DFT results

α-SnO (P4/nmm), Ga on Sn's site next to K on Sn's site; DFT-HSE06 (remark: shallow levels aren't counted); highest stable q 0 e; lowest stable charge state -2 e
(1 0 0) C9H11ClCuN6 surface (Pmn2_1), top layer H, then H, CN, 2 C, 2 H, N and CuC3N2H3Cl, from the bulk band edges; r²SCAN+rVV10; ionisation energy 2.6 eV
Ag2GeTeS2 (Imm2), (100) surface, ending in Ag2GeTeS2 over Ag2GeTeS2, from the bulk band edges; DFT-HSE06; EA 4.6 eV
Mn2TiO6 (P-31m), (10-10) surface, ending in half a plane of MnO2 over half a plane of MnO2 and TiO2; r²SCAN+U; height of occupied surface states above the valence-band maximum (VBM) 0.62 eV; energy of the lowest unoccupied surface state below the CBM 0.15 eV; tensile surface stress τ averaged over in-plane directions -1.1 N/m
BaMo4O8(PO4)2 (I-42m), C dopant on an O site, on the 8i (0.13, 0.13, 0.59) site; r²SCAN with HSE06 band edges (remark: further charges may be stable); number of unpaired electrons per defect of charge 0 0.00; number of unpaired electrons per defect of charge -1 1; number of unpaired electrons per defect of charge -2 0.00
ordered Hf0.5Zr0.5O2 (Pc), Ta dopant on a Hf site, ordered alloy; DFT-r2SCAN; (+/0) level relative to the valence band maximum 3.94 eV; (0/−) level relative to the valence band maximum 4.22 eV
MgAl1.5Rh0.5O4 (Fd-3m), random alloy; DFT-HSE06; computed band gap including spin-orbit coupling 4.15 eV
(0 1 0) ordered Hg0.5Cd0.5Se surface (Cm), top layer HgCdSe2, then HgCdSe2; r²SCAN+rVV10; outward shift δz of outer Hg atoms with respect to mid-slab -0.58 Å; outward shift δz of outer Cd atoms with respect to mid-slab -0.55 Å; outward shift δz of outer Se atoms with respect to mid-slab 0.22 Å
(1 0 0) La3Au4Zn4 surface (Immm), top layer La3Au4Zn4, then La3Au4Zn4; DFT-r2SCAN; outward shift δz of outer Zn atoms with respect to mid-slab 0.00 Å
Ba2LaAg5S6 (C2/m), Ag vacancy, Wyckoff 4i, x = 0.36, y = 0, z = 0.04, growth conditions giving the defect its lowest formation energy; r²SCAN with HSE06 band edges; formation energy (charge 0, Fermi level at VBM) 1.19 eV; formation energy (charge -1, Fermi level at VBM) 1.25 eV
(1 0 0) Ca4IrGa3 surface (Pmm2), top layer Ca2IrGa, then Ca2Ga2 and, on the other side, top layer Ca2Ga2, then Ca2IrGa; DFT-r2SCAN; averaged surface energy E_surf 0.86 J m-2; average of the principal surface stresses (mean of both faces, tension positive) 0.2 N/m
hexagonal GdInO3, pair of Gd_In and In_Gd antisite defects, charge: 0; DFT-r2SCAN; close anti-site pair energy 1.12 eV
Sn5(BF4)F9 (P2_1/c), O dopant on a F site, Wyckoff 4e, fractional coordinates (0.36, 0.64, 0.61), defect formation energy minimized over allowed chemical potentials; r²SCAN+rVV10 with HSE06 band edges; E_form (EF at midgap) 0.19 eV
(1 1 1) ScGe surface (Cmcm), top layer Ge, then Sc; DFT-r2SCAN; workfunction 4.2 eV
Cu3GaAl2Se6 (C2), Se vacancy, site 4c at 0.08 0.12 0.17, in the growth that favours it most; r²SCAN with HSE06 band edges; E_form (EF at midgap) 2.20 eV
CaGa2As2 (P6_3/mmc), Ga vacancy, at the defect's most favorable μ limit; r²SCAN with HSE06 band edges (remark: further charges may be stable); E_form (EF at midgap) 0.79 eV